DFT results

Formula & Space group & System & Method & Remark & Result \\
\hline
HCl adsorbed on bare α-Al2O3(1-102) & - & coverage 0.82 per nm², reacted: split into Cl (on Al) and H (on O), 1 Cl-H bond opened & r²SCAN+rVV10 & not checked against measurements; other products may be lower & reactive adsorption energy from the gas (negative if exothermic) -2.04 eV \\
gas-phase dissociation GaEtCl → GaEt + Cl & - & - & r²SCAN-D4//ωB97X-D3(BJ) & not checked against measurements & bond dissociation energy at 0 K 3.28 eV \\
4H-SiC & No. 186 & As dopant on a C site, 4H phase, 1×10²⁰ cm⁻³ defects on C h sites, charge state +1, without free-carrier scattering & PBEsol (partly with r²SCAN force constants) + T-matrix and Boltzmann transport & the same calculation in r2SCAN missed its lab check on dopants that give free carriers; the defect's scattering is probably a little low & lattice thermal conductivity at 300 K (perpendicular to c) 180 W/(m K); lattice thermal conductivity at 300 K (along c) 161 W/(m K) \\
reaction Ru(CH2CHCHCH2)(CO)3(g) + 2 H2(g) → Ru(s) + 3/2 C2H4(g) + 3 CO(g) + CH4(g) & - & - & optB88-vdW//rev-vdW-DF2 & this method missed its lab check, putting depositions too far uphill & electronic reaction energy 1.45 eV; reaction free energy with each gas at 1 bar (200 °C) -0.41 eV; reaction free energy with each gas at 1 bar (300 °C) -0.82 eV; reaction free energy with each gas at 1 bar (400 °C) -1.21 eV \\
amorphous MoO$_3$ with an OH density of 4.1 nm⁻², as a model of native Mo oxide & - & HfCl4 adsorbed on a full inhibitor layer of 3-hexyne (bound by hexyne + H* → C6H11*; 2.7 per nm²), simulation cell cross-section 1.46 nm² & transition-state theory on rev-vdW-DF2//r²SCAN+rVV10 & not checked against measurements; one patch of a glass that a learned potential made; with estimated vibrations & Arrhenius activation energy of molecular desorption (250 °C) 0.79 eV; log10 of the rate constant of molecular desorption in s⁻¹ (150 °C) 8.4; log10 of the rate constant of molecular desorption in s⁻¹ (250 °C) 10.2; log10 of the rate constant of molecular desorption in s⁻¹ (350 °C) 11.4 \\
beta-Si$_3$N$_4$ & - & H–B defect pair ($\mathrm{H_{i}}$–$\mathrm{B_{Si}}$), spin-polarized, total moment 1 μB at charge state -1 and 0 μB at charge state -2, not the lowest-energy structure but a metastable one at charge state -2 & HISS + one-dimensional multiphonon theory with HSE06 coupling & one charge is never the lowest (negative U); it has rearranged away from the named sites; the pair isn't bound at some charges; one vibration describes it poorly; from an extrapolated curve; other routes probably dominate; depends on where the coupling is taken; such values missed their lab check badly, and real capture can be far faster & direct multiphonon capture cross-section at 300 K (hole capture at charge -2) 1.6e-16 cm² \\
AlH$_2$I(ads) → AlH$_2$(ads) + I(ads) on Al-terminated Al$_3$Ta(110) & - & - & rev-vdW-DF2 & - & Al-I distance in the transition state (breaking bond) 3.25 Å; magnitude of the transition state's imaginary frequency (rigid slab) 42 cm-1; net Bader charge on the adsorbate in the transition state -0.95 e; zero-point correction to the forward barrier -0.04 eV \\
WF$_6$ adsorbed on low-cristobalite SiO$_2$(101) with a surface F density of 4.9 nm⁻² & - & molecular adsorbate, areal density 0.61 nm⁻² & r²SCAN+rVV10 & - & net Bader charge on the adsorbate -0.01 e; vacuum level shift on adsorption -0.10 eV \\
pristine m-HfO$_2$(-111) & - & ordered monolayer of the thiol C12H26S (R-SH → RS* + H*, R = dodecyl, H* on a surface anion), 4.58 molecules per square nanometre, with 2 in the computational cell & rev-vdW-DF2 & this kind of calculation missed its lab check; such changes were mostly too negative; protons moved, so the layer isn't quite the equation's product & change in work function on coating (the step in the vacuum level, with no band bending) -0.71 eV \\
Mo & Im-3m & Fe on Mo's site at the 1/2⟨111⟩ edge dislocation, Burgers vector 1/2⟨111⟩, line along ⟨112⟩, glide plane (110), one defect per 7.7 Å of line & r²SCAN on PBEsol geometries & this method missed its lab check in other metals; relaxed with another moment than this method's & binding energy to the dislocation (positive if they attract) 0.79 eV \\
gas-phase ion-pair formation e⁻ + HfCl2(NMe2) → HfCl(NMe2)⁺ + Cl⁻ + e⁻ & - & - & CCSD(T)//ωB97X-D3(BJ) & not checked against measurements & thermochemical threshold energy at 0 K 8.26 eV \\
amorphous InGaZnO$_4$ generated with a cooling rate of 270 K/ps & - & O atom (bonded to 1 In and 2 Ga; 3.04 Å from the defect) at interstitial H (charge -1; as a hydroxyl; nearest metals Zn at 2.5 Å, Ga at 2.8 Å, In at 2.9 Å, Zn at 3.0 Å and Ga at 3.1 Å) & DFT (r2SCAN) & not checked against measurements; a learned potential made the glass; metals trap two of the electrons, and in HSE06 such forms are almost never as stable as charge +1; includes a lasting rearrangement of the glass; without the cell's charged background, about 0.2 eV higher per unit of positive charge; with the core hole its sign may differ & initial-state O 1s binding-energy shift (relative to its element's mean in the defect-free film) 0.00 eV; initial-state O 1s binding-energy shift (relative to the same atom without the defect) -0.04 eV \\
amorphous multicomponent oxide with In, Ga and Zn cations in a mole ratio of 2:2:1 & - & O atom (bonded to 2 In and 2 Ga; to 1 In and 2 Ga without the defect; 3.87 Å from the defect) at interstitial H (charge +1; as a hydroxyl; nearest metals Zn at 2.4 Å, In at 2.6 Å, In at 2.7 Å, Zn at 2.8 Å and Ga at 2.9 Å) & HSE06 on r²SCAN geometries & such values missed their lab check; a learned potential made the glass & quadrupole coupling C_Q of ¹⁷O -4.59 MHz \\
RuOCl3⁺ → RuCl3⁺ + O (gas phase) & - & - & ωB97M-V//ωB97X-D3(BJ) & not checked against measurements & dissociation energy at 0 K 3.59 eV \\
gaseous MoCl5⁺ & - & cation of: molybdenum pentachloride & ωB97M-V//ωB97X-D3(BJ) & - & ground-state spin multiplicity 1 \\
rhombohedral Pb$_2$ZrTiO$_6$ & No. 160 & P dopant on an O site, Wyckoff 9b, neighbors Zr ×1, Ti ×1, Pb ×1, avg. distance 2.19 Å & hybrid DFT (HSE06) & - & distance from the P atom to its nearest neighbour, O (charge +5) 1.56 Å; displacement of the P atom from the lattice site (charge +5) 1.97 Å; distance from the P atom to its nearest neighbour, O (charge +3) 1.61 Å; displacement of the P atom from the lattice site (charge +3) 1.07 Å; distance from the P atom to its nearest neighbour, Ti (charge -1) 2.33 Å; displacement of the P atom from the lattice site (charge -1) 0.26 Å \\
OH-terminated amorphous TiO$_2$ (4.1 OH nm⁻²) & - & reaction O-H* + MoCl5 → O-MoCl4* + HCl at a full inhibitor layer of 3-hexyne (bound by hexyne + H* → C6H11*; 2.7 per nm²), less one molecule per cell,, simulation cell cross-section 1.46 nm² & HSE06-D3(BJ)//r²SCAN+rVV10 & not checked against measurements; one patch of a glass that a learned potential made; the separated products may be too high & reaction energy (from the separated reactants to the separated products) -0.78 eV \\
InAs & F-43m & in tension along [110], other stresses relaxed & RPBE & - & true tensile stress (at 1% tensile strain) 0.63 GPa; true tensile stress (at 2.5% tensile strain) 1.52 GPa; true tensile stress (at 5% tensile strain) 2.89 GPa; true tensile stress (at 7.5% tensile strain) 4.06 GPa; true tensile stress (at 10% tensile strain) 5.07 GPa; true tensile stress (at 12.5% tensile strain) 5.89 GPa \\
the gas-phase reaction SiMe3(SiH3) → SiMe2(SiH3) + Me & - & - & a collision-limit estimate on PBE0-D3(BJ) & not checked against measurements & log10 of an upper bound on the high-pressure rate constant in s⁻¹ (200 °C) -20.2; log10 of an upper bound on the high-pressure rate constant in s⁻¹ (300 °C) -13.4; log10 of an upper bound on the high-pressure rate constant in s⁻¹ (400 °C) -8.6 \\
zinc-blende SiGe & - & Cr dopant on a Si site, ordered alloy, total magnetic moment 2 μB for q = 0 and 3 μB for q = -1 & HISS & may be a broken-symmetry spin state; this method missed its lab check & transition level above valence band (0/-1) 0.76 eV; transition level below conduction band (0/-1) 0.59 eV \\
the gas-phase abstraction TiF4 + CH3 → TiF3 + CH3F & - & - & transition-state theory with Eckart tunneling on PW6B95-D3(BJ)//ωB97X-D3(BJ) & not checked against measurements & log10 of the rate constant in cm³ molecule⁻¹ s⁻¹ (100 °C, high-pressure limit) -25.3; log10 of the rate constant in cm³ molecule⁻¹ s⁻¹ (200 °C, high-pressure limit) -22.5; log10 of the rate constant in cm³ molecule⁻¹ s⁻¹ (300 °C, high-pressure limit) -20.7; log10 of the rate constant in cm³ molecule⁻¹ s⁻¹ (400 °C, high-pressure limit) -19.4 \\
clean (110) surface of RuAl & - & C atom (in C6H15NSi; bonded to 3 H and C; one of 4 alike) of reacted SiH3(NiPr2) (split into C6H15NSi (on Al and Ru) and 2 × H (on Ru)), θ = 1.00 nm⁻² & PBEsol ΔSCF on r²SCAN+rVV10 geometries & not checked against measurements; other products may be lower; the hole is probably overscreened in this small cell; a charge-transfer final state, so the main line may lie higher & core-level C 1s binding-energy shift (relative to C bonded to 3 H and C in gaseous SiH3(NiPr2), after adding the adsorbate-free surface's work function) -0.44 eV \\
clean W(110) & - & ordered monolayer of the phosphonic acid C6H6F9O3P (R-PO(OH)2 → RPO3H* + ½ H2, R = 1H,1H,2H,2H-perfluorohexyl) & rev-vdW-DF2 & this kind of calculation missed its lab check & packing density with the lowest energy per molecule (out of 2.36, 2.83 and 3.54) 3.54 molecules/nm² \\
reaction Al(CH3)2(Cp)* → Al(CH3)2* + (Cp)* on Al-terminated γ-TiAl(110) & - & - & harmonic transition-state theory on RPBE//rev-vdW-DF2 & only an estimate, as no saddle converged; further bonds break past the saddle & log10 of the backward rate constant in s⁻¹ (300 °C, per site at unit coverages) 5.0; log10 of the reaction probability per collision from the gas (300 °C) -11.1 \\
Si(100)-(2×1) with every dimer capped by one OH and one H, the OH groups aligned on one side of the row & - & reacted 3-hexyne (inserted into a surface Si-Si bond), θ = 0.85 nm⁻² & r²SCAN on r²SCAN+rVV10 geometries & other products may be lower & shift of the vacuum level by the adsorbate (relative to the adsorbate-free surface) -0.35 eV \\
a free-standing (110) film of 12 cation layers cut from rock salt (Fm-3m) GaN & - & bare & r²SCAN+rVV10 & not checked against measurements; it may have no barrier to the lower form; only metastable & effective coordination number in cation layer 1 (counted from the surface, mean of both faces) 3.0; effective coordination number in cation layer 2 (counted from the surface, mean of both faces) 4.0; effective coordination number in cation layer 3 (counted from the surface, mean of both faces) 4.3; effective coordination number in cation layer 4 (counted from the surface, mean of both faces) 5.6; effective coordination number in cation layer 5 (counted from the surface, mean of both faces) 6.0; effective coordination number in cation layer 6 (counted from the surface, mean of both faces) 6.0 \\
wurtzite BeO & P63mc & Ta on Be's site & DFT (r2SCAN) & - & Bader charge of the Ta atom (defect charge +3) 2.93 e; Bader charge of the Ta atom (defect charge +2) 2.49 e; Bader charge of the Ta atom (defect charge +1) 1.99 e; Bader charge of the Ta atom (defect charge -1) 0.81 e; Bader charge of the Ta atom (defect charge -3) -0.67 e; Bader charge of the Ta atom (defect charge -4) -1.35 e \\
monoclinic (P21/c) Hf0.5Zr0.5O2 with Tb on 12.5% of the cation sites and compensating vacancies on 3.12% of the O sites & - & stress-free, one quasi-random Hf14Zr14Tb4O62 cell & r²SCAN+rVV10 & not checked against measurements & Hill bulk modulus 184 GPa; Hill shear modulus 88 GPa \\
free pair of neutral boron and tin atoms & - & lowest electronic state found, head-on collision, vs. center-of-mass energy & scalar-relativistic PBE0 & not checked against measurements & distance of closest approach (at 1 eV) 1.627 Å; distance of closest approach (at 3 eV) 1.533 Å; distance of closest approach (at 10 eV) 1.345 Å; distance of closest approach (at 30 eV) 1.105 Å; distance of closest approach (at 100 eV) 0.828 Å; distance of closest approach (at 300 eV) 0.612 Å \\
amorphous multicomponent oxide with In, Ga and Zn cations in a mole ratio of 1:2:1 & - & O atom (bonded to 1 In, 1 Ga and 1 Zn; 2.84 Å from the defect) at an O vacancy holding two H (charge 0; as two H on metals; the missing O was bonded to 3 In; nearest metals In at 2.1 Å, In at 2.1 Å, In at 2.1 Å, Ga at 3.2 Å and Zn at 3.7 Å) & DFT (r2SCAN) & such values missed their lab check; a learned potential made the glass & quadrupole coupling C_Q of ¹⁷O 4.23 MHz; field-gradient asymmetry η 0.59 \\
polar Pca2₁ ZrO$_2$ with cation-site fractions of 6.25% Sc and 3.12% Mo & - & fully relaxed Zr$_{29}$Sc$_2$MoO$_{64}$ supercell, one special quasi-random structure & DFT (PBEsol) & not checked against measurements & mean optical permittivity 5.64 \\
ZnO & - & vacancy–Cu defect pair ($\mathrm{V_{O}}$–$\mathrm{Cu_{Zn}}$), net charge +2, electron spin 1/2, roughly Cs local symmetry & hybrid DFT (HSE06) & - & net spin on all the Cu atoms 0.73 electrons; net spin on all the O atoms 0.26 electrons; net spin on all the Zn atoms 0.01 electrons \\